First-principles data

Hf0.5Zr0.5O2 (polar orthorhombic, No. 29) doped with Al and W on 6.25% and 3.12% of the cation sites respectively, no applied stress, Zr15Hf14Al2WO64 quasirandom supercell (one configuration), homogeneous reversal via polar-spacer layer interchange / GGA-PBEsol (remark: the same calculation in r2SCAN+rVV10 missed its lab check; another path to the same state is lower; real films switch at far lower fields) / forward intrinsic coercive field (maximum-slope estimate from the switching path) 9.8 MV/cm / ideal coercive field from the steepest point of the switching energy profile, backward 9.5 MV/cm
gaseous Y(NH2)(OiPr), name: amido(isopropoxo)yttrium / ωB97M-V//ωB97X-D3(BJ) (remark: not checked against measurements) / EA_adiab 0.79 eV
the reaction NH3* → NH2* + H* on Rh(111) precovered with 1.9 (EtCp) per nm², 1.57 nm² cell / harmonic transition-state theory on r²SCAN+rVV10//rev-vdW-DF2 (remark: the same calculation in rev-vdW-DF2 missed its lab check on clean surfaces' barriers; the slab's lower magnetic state isn't used) / log10 of the forward rate constant in s⁻¹ at 200 °C 3.0 / log10 of the forward rate constant in s⁻¹ at 300 °C 4.8 / log10 of the forward rate constant in s⁻¹ at 400 °C 6.0 / log10 of the reverse rate constant in s⁻¹ at 300 °C, per site at unit coverages 3.6 / decadic logarithm of the reactive sticking coefficient at 300 °C in the absence of blocking by the layer -4.5
glassy Al3O3N, reaction Al-N + H2 → Al-H + H-N of one molecule with one Al-N bond, local environment of one typical 1.85 Å bond: 2 O and 2 N around the attacked Al, 4 Al around the leaving N, whose remaining bonds make 85°, 107° and 125° with that bond / PBE0-D3(BJ) on r²SCAN+rVV10 geometries (remark: not checked against measurements; a learned potential made the glass; the search is unsure in glasses with a metal) / energy of the unreacted molecule adjacent to the bond vs. the isolated molecule and guest-free glass 1.37 eV
gas-phase ligand exchange MeCpPtMe3 + AlCl3 → MeCpPtMe2Cl + Al(CH3)Cl2 / transition-state theory with Eckart tunneling on PBE0-D3(BJ)//ωB97X-D3(BJ) (remark: not checked against measurements) / log10 of the bimolecular rate constant in cm³/(molecule·s) at 300 °C (high-pressure limit) -20.7
amorphous In-Ga oxide (In:Ga = 1:2), Ga atom (bonded to 5 O; 2.93 Å from the defect) at an O vacancy holding one H (charge -1; as H on metal; the missing O was bonded to 3 Ga; nearest metals Ga at 1.9 Å, Ga at 2.2 Å, Ga at 2.5 Å, Ga at 2.5 Å and Ga at 2.9 Å) / r²SCAN (remark: not checked against measurements; a learned potential made the glass; metals trap two of the electrons, and in HSE06 such forms are almost never as stable as charge +1; includes a lasting rearrangement of the glass; without the cell's charged background, about 0.2 eV higher per unit of positive charge; with the core hole its sign may differ) / initial-state chemical shift of the Ga 1s binding energy from its mean in the defect-free film 0.07 eV / initial-state gallium 1s core-electron binding energy minus that of the same atom without the defect -0.22 eV
a free-standing (110) film of 10 cation layers cut from rock salt (Fm-3m) GaN, 2×2 cell, with 5 H2O taken up on each face per 50 Å² cell / PBEsol on r²SCAN+rVV10 geometries (remark: the same calculation in r2SCAN+rVV10 missed its lab check) / surface energy per unit area (mean of both faces, relative to the crystal and free H2O at 0 K) -2.2 J/m2
amorphous InZnO_x (In/Zn = 5/1), O atom (neighbours Zn at 1.98 Å (which has 4 O), In at 2.11 Å (5 O), In at 2.22 Å (6 O), In at 2.26 Å (4 O); 2.67 Å from the defect) at an O vacancy holding one H (charge +1; as H on metal; the missing O was bonded to 4 In; nearest metals In at 2.0 Å, In at 2.4 Å, In at 2.4 Å, In at 2.9 Å and In at 3.4 Å) / r²SCAN (remark: such values missed their lab check; a learned potential made the glass) / ¹⁷O NMR quadrupolar coupling parameter C_Q -2.54 MHz / quadrupolar asymmetry 0.36
4H-CSi, B_Si–P_Si, 4H structure, net charge 0, Cs-symmetric geometry / HSE06 at r²SCAN's lattice (remark: the defect has a further local mode, which wasn't calculated) / average P–C bond length over 4 bonds to the defect P 1.826 Å / average B–C bond length over 3 bonds to the defect B 1.748 Å
ordered Hf0.5Zr0.5O2 (Pc), Ga_Hf–La_Hf, polar orthorhombic phase, Hf and Zr in alternate (001) planes, charge -1, spin 1/2, about C1 symmetry, nucleus: Ga with 4 O at 1.88 to 1.93 Å, part of the defect, 2.81 Å from the atom with the most spin / PBEsol on HSE06 geometries (remark: this charge is never the stable one; the isotropic part lacks core polarization) / A_iso(⁶⁹Ga) -33.1 MHz / Ga-69 dipolar hyperfine constant A_dip (A∥ = A_iso + 2A_dip) -0.39 MHz
N-vacancy defect near the interface between HfO2 and GaN(0001), interface 2: N-polar GaN(000-1) against HfO2, site 0.9 Å into GaN with 3 Ga and 1 Hf neighbours / HSE (remark: one site in one model) / net spin polarization N↑ − N↓ in charge state -2 1 μB / shortest distance between neighbouring atoms across the vacancy, Ga-Hf, charge state -2 2.77 Å / largest atomic Hirshfeld spin population, on Hf, charge state -2 0.27 μB
amorphous In-Ga oxide (In:Ga = 1:1), In atom (bonded to 5 O; 3.45 Å from the defect) at an O vacancy with one H 2.1 Å away (charge -1; as H on metal; the missing O was bonded to 1 In and 2 Ga; the metals nearest to the vacant site are Ga at 1.4 Å, In at 1.7 Å, Ga at 2.5 Å, Ga at 3.4 Å and Ga at 3.4 Å) / r²SCAN (remark: such values missed their lab check, which had only other elements; a learned potential made the glass; the structure isn't a minimum in HSE06; metals trap two of the electrons, and in HSE06 such forms are almost never as stable as charge +1) / ¹¹⁵In NMR quadrupolar coupling parameter C_Q -230 MHz / quadrupolar asymmetry 0.89
surface-chlorinated monoclinic HfO2(-111) (Cl coverage: 9.2 atoms/nm²), reaction Hf* + 4 Cl* + SMe2(g) → Hf vacancy + HfCl4(SMe2)(g) at a top Hf atom (originally bonded to 4 O and 3 Cl), lateral cell area of 1.31 nm² / RPBE//r²SCAN+rVV10 (remark: not checked against measurements; includes the strain of a crowded layer; may include a rearrangement of the surface) / overall reaction energy per removed atom -2.74 eV
Sb at an Ta site in a-Ta50Si20N30, site-averaged / PBEsol on r²SCAN geometries (remark: not checked against measurements; a learned potential made the glass; sites were chosen for an easy hop of the host's atom) / migration energy for exchange with a neighbouring Ta vacancy 0.35 eV
theta-Al2O3 (C2/m), N_O–V_O, charge 0, spin 1/2, on the O site with 3 Al at a mean 1.83 Å and the O site with 4 Al at a mean 1.93 Å, about Cs symmetry, nucleus: O with 3 Al at 1.76 to 1.88 Å, 3.19 Å from the atom with the most spin, mean of 2 alike / HSE (remark: this charge is never the stable one) / Fermi contact hyperfine coupling a_iso of ¹⁷O -12.5 MHz / electron–nuclear dipolar coupling constant T for ¹⁷O (A∥ = A_iso + 2T) -2.41 MHz / ¹⁷O nuclear quadrupole coupling e²Qq/h 2.79 MHz / η_EFG 0.16 / spin-up minus spin-down electron count in the atom's Voronoi cell 0.029 electrons / s-projected spin magnetization within the atom's PAW sphere 0.002 electrons
dimerized (100) face of Si0.5Ge0.5, each dimer carrying OH on its silicon atom and H on its germanium atom, with the OH groups zigzagging from side to side along the row, reacted Sn(NMe2)4 (turned into C8H26N4Sn (with H2 from the slab, on Ge)), adsorbate coverage of 0.82 per nm² / r²SCAN on r²SCAN+rVV10 geometries (remark: one random arrangement of the alloy; other products may be lower) / adsorption-induced vacuum level shift ΔE_vac (relative to the surface without adsorbate) -0.83 eV
INT3 of Si-N bond cleavage in the Si₃N₄ cluster model Si(NH2)2(OH)-NHSiH3 by HF in aqueous solution, 4 further explicit waters, etchant at 1 mol/L, associative path; at this point: adduct / ωB97M-V/SMD//B3LYP-D4 / Si-N Wiberg bond order (bond to the leaving group) 0.40 / IAO partial charge of the central Si 1.80 e / leaving N atom charge (IAO) -0.94 e / Si-F Wiberg bond order (new bond) 0.55
interstitial hydrogen near the interface between Si3N4 and Si(111), on the a-Si3N4 side, 0.8 Å from interface 2, bonds: 1 N at charge +1, 1 Si at charge -1 / r²SCAN (remark: one site in one model; the H stays a proton, with its electrons on the stack's own atoms; the same calculation in HSE06 missed its lab check) / U_eff (q = 0) 0.23 eV
clean (111) surface of palladium, Cl atom (in Cl3Si; bonded to Si; one of 2 alike) of reacted SiHCl3 (split into Cl3Si (on Pd) and H (on Pd)), adsorbate coverage of 0.95 per nm² / r²SCAN on r²SCAN+rVV10 geometries (remark: other products may be lower) / ground-state QTAIM charge of Cl -0.70 e / Bader charge on Cl in the core-hole state, including the charge of the hole -0.05 e / increase in the adsorbate's Bader electron population with the core hole (an overestimate of the charge transfer) 0.58
interstitial oxygen near the interface between HfO2 and Si(001), 0.7 Å into the Si from interface 1, the upper (001) face of Si against HfO2, bonded to 2 Hf + 1 Si at charge 0, bonded to 3 Hf at charge -2 / HSE (remark: one site in one model; the defect moves or rebonds away from this site) / net spin polarization N↑ − N↓ in charge state 0 0.00 μB / O–Si bond length, the shortest bond of the O atom, in charge state 0 1.628 Å / intrinsic atomic orbital charge, O atom, q = 0 -0.86 e
the reaction OC(O)CHC(O)O* → OC(O)CC(O)O* + H* on Pt(111) / r²SCAN+rVV10//rev-vdW-DF2 (remark: the same calculation in rev-vdW-DF2 missed its lab check) / energy barrier for the surface reaction from the adsorbed initial state 0.90 eV
an O vacancy near the interface of Al2O3 on In-terminated InAs(001), 0.4 Å into the amorphous Al2O3 from interface 1, the upper cation-terminated (001) face of InAs against Al2O3, total charge 0, reaction: the O vacancy + H2 → 2 H on its cations / r²SCAN+rVV10 (remark: one path at one site in one model; the H2 is bound to the site; an end point may not be fully relaxed; may include a change elsewhere in the stack; the path dips below its start; the reactants have a lower arrangement; not checked against measurements) / initial-state energy relative to the isolated neutral site and gas-phase H2 0.37 eV
HfN (Fm-3m), suspended (100)-oriented film, 0.23 nm in thickness,, 1 monolayer, 300 K, transport along [011] / PBEsol on rescaled r²SCAN geometries (remark: not checked against measurements; functionals differ widely on its moments) / ballistic conductance per unit width for a Fermi level shift of -0.2 eV 3.02 G₀/nm / ballistic conductance per unit width for a Fermi level shift of -0.1 eV 3.62 G₀/nm / ballistic conductance per unit width for a Fermi level shift of +0.1 eV 4.76 G₀/nm / ballistic conductance per unit width for a Fermi level shift of +0.2 eV 5.21 G₀/nm
CoSi2 (Fm-3m), added Ni atom, having taken the site of one Co, which it pushed off / PBEsol + defect scattering theory (remark: not checked against measurements; less reliable, as a host atom has left its site) / Δρ_0/c in the dilute limit 7.17 μΩ cm per at.%
Pca2₁ Hf0.5Zr0.5O2 with 6.25% Y on cation sites and 3.12% H on anion sites, cell relaxed to zero stress, single Hf15Zr15Y2O62H2 SQS, all units switched together through Pbcm, oxygen penetrating the cation planes / r²SCAN (remark: the same calculation in r2SCAN+rVV10 missed its lab check; real films switch at far lower fields) / forward intrinsic coercive field (maximum-slope estimate from the switching path) 15.7 MV/cm / ideal coercive field from the steepest point of the switching energy profile, backward 15.5 MV/cm
bare p(2x2) Si(100) slab with buckled Si–Si dimers, band of the C-C stretch of CH3 bonded to C (mixed with the N-C stretch of CH2 bonded to C and N; the 3rd highest in wavenumber of 3 such; 2 modes per cell) at the reacting site after the step Hf(NEtMe)4 → Hf(NEtMe)3* + NEtMe*, lateral cell size 1.2 nm² / r²SCAN+rVV10 (remark: the product may have lower forms) / lowest harmonic frequency in the band 896 cm⁻¹ / maximum harmonic wavenumber among the band's modes 909 cm⁻¹
amorphous In-Ga oxide (In:Ga = 1:5), Ga atom (with a share of the trapped electrons; neighbours O at 1.90, 1.90 and 1.91 Å; nearest metal In at 2.65 Å; 1.7 Å from the defect) at an O vacancy holding one H (charge -1; as H on metal; the missing O was bonded to 1 In and 2 Ga; nearest metals Ga at 1.7 Å, In at 1.8 Å, Ga at 2.2 Å, Ga at 3.2 Å and Ga at 3.3 Å) / r²SCAN (remark: not checked against measurements; a learned potential made the glass; metals trap two of the electrons, and in HSE06 such forms are almost never as stable as charge +1; without the cell's charged background, about 0.2 eV higher per unit of positive charge; with the core hole its sign may differ) / initial-state chemical shift of the Ga 1s binding energy from its mean in the defect-free film -0.10 eV / initial-state gallium 1s core-electron binding energy minus that of the same atom without the defect -0.15 eV
Co (P63/mmc), [-12-10]-oriented step edge, as found on vicinal surfaces inclined toward (0001), on the (10-11) face, monolayer-high step on the unreconstructed (30-34) vicinal surface, 14.5 Å wide terraces with closely spaced top two planes, edge termination second lowest in PBEsol energy, with 7-fold coordinated Co as its least coordinated atom / r²SCAN+rVV10 on rescaled PBEsol geometries (remark: this method missed its lab check; a single point with large forces left, so relaxing it would change the energy; depends on the convention for the terraces' area, here their perpendicular projection) / step energy per repeat unit along the edge 289 meV / formation energy per unit length of step edge 117.1 meV/Å
V_O + S near the interface of a-Al2O3 on a-InGaZnO4, within non-crystalline Al2O3, 0.6 Å from interface no. 1 / HSE (remark: one site in one model; a lower structure may be missing; the passivant doesn't stay bonded at the defect; includes a wider rearrangement of the stack; an unsure charge correction; its depth differs with its charge; not checked against measurements) / energy released on binding a free S atom, with the Fermi level at the valence-band maximum of amorphous InGaZnO4 6.93 eV
ZrN (Fm-3m), randomly placed Ru atoms on Zr sites, 2.9 per 100 lattice sites, or 6% of the Zr sites / GGA-PBEsol / mass density 7.50 g/cm³ / ΔV/V_0 vs. the defect-free crystal with equal site count (uncertainty ≥ 0.5 percentage points) -0.8 %
one F atom on free-standing monolayer h-BN with a single N vacancy, the relaxed defect's two sides differ, and one is called the upper / RPBE-D3(0) on r²SCAN+rVV10 geometries (remark: barely checked against measurements) / BE at the most stable site (vs. gas-phase atom, positive if bound) 6.36 eV / E_ads(½ F2) at the deepest site -5.39 eV / energy of the deepest site relative to adsorption on the pristine sheet -4.57 eV
clean TiN(100), F atom (in FS; bonded to S) of reacted SF4 (split into FS (on Ti) and 3 × F (on Ti)), adsorbate coverage of 0.86 per nm² / RPBE ΔSCF on r²SCAN+rVV10 geometries (remark: not checked against measurements; other products may be lower) / ΔE_B(F 1s) + Φ(adsorbate-free surface), relative to the average over 4 F bonded to S in gaseous SF4 -6.48 eV